DFT results

Crystal, Symmetry, System, Method, Remark, Result
V2Pd, "P4/nmm, tetragonal", -, DFT-r2SCAN, -, d(log moment)/d(log volume) 7.76; bulk modulus 166 GPa
Sr3Cu4Al2, "C2/m, monoclinic", -, DFT-r2SCAN, -, interband part of Im ε(ω) at a photon energy of 0.5 eV 78; interband part of Im ε(ω) at a photon energy of 0.75 eV 46; interband part of Im ε(ω) at a photon energy of 1 eV 33; interband part of Im ε(ω) at a photon energy of 1.25 eV 27; interband part of Im ε(ω) at a photon energy of 1.5 eV 19; interband part of Im ε(ω) at a photon energy of 2 eV 10
Y3RhZn2, "Cmmm, orthorhombic", -, DFT-r2SCAN, -, orbital-resolved DOS at E_F for Y 4d (eV⁻¹ per Y atom) 0.66; orbital-resolved DOS at E_F for Rh 4d (eV⁻¹ per Rh atom) 0.33; orbital-resolved DOS at E_F for Zn 3d (eV⁻¹ per Zn atom) 0.012
Ca2MgAg3, "P-3m1, trigonal", -, DFT-r2SCAN, -, orbital-resolved DOS at E_F for Ca 3d (eV⁻¹ per Ca atom) 0.59; orbital-resolved DOS at E_F for Ag 4d (eV⁻¹ per Ag atom) 0.027
Ta3Ru, Pm-3n, -, DFT-r2SCAN, -, N(E_F) 0.64 per eV per atom
Ni3Sn2Se2, R-3m, -, DFT-r2SCAN, -, worst-axis ρ_0λ 30.0 ×10⁻¹⁶ Ω m²
Zr6ZnIn, P4/mmm, -, DFT-r2SCAN, "metallic, and in good metals electrons carry most of the heat", Pugh's ratio B/G 1.92; longitudinal wave speed c_L 4.86 km/s; transverse acoustic velocity 2.69 km/s; Debye sound velocity v_D 3.00 km/s; Θ_D 322 K; minimum lattice thermal conductivity 0.74 W m⁻¹ K⁻¹
Mo2Be3B2, "C2/m, monoclinic", -, DFT-r2SCAN, -, ε_1 at 633 nm 3.7; imaginary permittivity ε″ at 633 nm 21
InSn2S3, Immm, 119Sn Mössbauer spectrum, DFT-r2SCAN, -, Sn isomer shift relative to CaSnO3 or SnO2 3.78 mm/s; Sn Mössbauer ΔE_Q 0.03 mm/s
LaVSe3, "Pnma, orthorhombic", -, DFT-r2SCAN, -, magnetic moment on the vanadium atom 1.82 μB
K3Ba2NpO6, "C2/m, monoclinic", -, DFT-r2SCAN, -, effective density of states at the valence band edge at 300 K 8.5e+20 cm⁻³; ΔE to next VB (same spin) 0.48 eV; depth of the opposite-spin valence-band top below the VBM 2.09 eV
Sr2Ca6PtAg, "Fm-3m, cubic", -, DFT-r2SCAN, -, modulus of rigidity 10.5 GPa; modulus of elasticity in tension 27.3 GPa; Poisson's coefficient ν 0.31; density 3.01 g cm⁻³; bulk modulus 23.7 GPa; universal anisotropy factor A_U 0.02
ScHf3, Imm2, -, DFT-r2SCAN, -, elastic stiffness C44 60.4 GPa; elastic stiffness C55 59.8 GPa; elastic stiffness C66 59.6 GPa
Pt9InGa2, "P4/mmm, tetragonal", -, DFT-r2SCAN, -, Pt 5d PDOS per atom integrated over occupied states 8.9; Pt 5d-band center vs. E_F (occupied states) -3.33 eV; In 5s PDOS per atom integrated over occupied states 1.2; In 5s-band center vs. E_F (occupied states) -6.34 eV; In 5p PDOS per atom integrated over occupied states 2.1; In 5p-band center vs. E_F (occupied states) -4.74 eV
C3H9N3O3, P-1, -, r²SCAN+rVV10, -, hole mass 2° off [110] 9.0 m0; hole mass 3° off [1−10] 16 m0
Ti4CrTc5, "P4/mmm, tetragonal", -, DFT-r2SCAN, -, magnetization M 0.00 Bohr magnetons per atom
Ba3CrO5, "I4/mcm, tetragonal", -, r²SCAN+U, -, average QTAIM charge of Ba 1.55 e; average QTAIM charge of Cr 1.90 e; average QTAIM charge of O -1.31 e
K2Sc2NpS6, C2/m, -, r²SCAN+rVV10 shifted to the HSE06 gap, -, zero-frequency electronic refractive index 2.18; high-frequency relative permittivity 4.74; n(589 nm) 2.28; long-wavelength Δn 0.196; birefringence at 589 nm 0.244; Abbe's number 15
Y3S4, "Cmmm, orthorhombic", -, DFT-r2SCAN, -, unscreened Drude plasma frequency ħω_p 3.67 eV; smallest principal Drude plasma energy ħω_p 3.14 eV; lowest plasmon energy 1.62 eV; width of the transparent window on the high-energy side of the plasmon 1.67 eV; solar absorptance at zero transmittance 63 %; VLT (10 nm film) 90 %
Ba3Se2S, "Immm, orthorhombic", -, r²SCAN+rVV10, -, volume per atom 34.9 Å³ per atom
Fr2SnBrCl5, "I4mm, tetragonal", -, r²SCAN+rVV10 shifted to the HSE06 gap, -, zero-frequency electronic refractive index 1.78; high-frequency relative permittivity 3.17; n(589 nm) 1.81; long-wavelength Δn 0.020; birefringence at 589 nm 0.025; Abbe's number 32
Sc6PdTe2, "P-62m, hexagonal", -, DFT-r2SCAN, -, bulk modulus B_0 78 GPa
Y2Ni7Al12, P-6, -, DFT-r2SCAN, -, volume-normalized absorption cross section of a small nanosphere in water (400–700 nm) 14 μm²/μm³; volume-normalized absorption cross section of a small nanosphere in water (700–1350 nm) 5.6 μm²/μm³
Sc2GeAs, "R-3m, rhombohedral", -, DFT-r2SCAN, -, nearest-neighbour bond length d(Sc–As) 2.70 Å; nearest-neighbour bond length d(Sc–Ge) 2.80 Å
Sr2CaWO6, Pmmn, -, DFT-r2SCAN, -, energy spacing of the two uppermost valence bands 0.00 eV
TmCuB5O10, "Ibam, orthorhombic", -, DFT-r2SCAN, -, "site-projected moment m(Cu), neglecting 4f moments 0.71 μB"
YRh3H6, "R32, rhombohedral", -, DFT-r2SCAN, -, spectral reflectance R(λ) at 450 nm 26 %; spectral reflectance R(λ) at 550 nm 49 %; spectral reflectance R(λ) at 633 nm 49 %; spectral reflectance R(λ) at 650 nm 49 %
Y2NiRh2, "Immm, orthorhombic", -, DFT-r2SCAN, -, L* 80; a* value -2; b* 2; C* 3
NiCu6Au12, "R-3, rhombohedral", -, DFT-r2SCAN, -, magnetization M 0.00 Bohr magnetons per atom
BaCo(SO4)2, P-1, -, r²SCAN+U, -, elastic stiffness C45 -5.1 GPa; elastic stiffness C46 4.9 GPa; elastic stiffness C56 3.0 GPa
ZrCd3, "Pm-3m, cubic", -, DFT-r2SCAN, -, reflectance dip wavelength 450 nm; R_min at the reflectivity dip 37 %
Fr3GaF6, "Fm-3m, cubic", -, DFT-r2SCAN, -, average QTAIM charge of Fr 0.93 e; average QTAIM charge of Ga 2.18 e; average QTAIM charge of F -0.83 e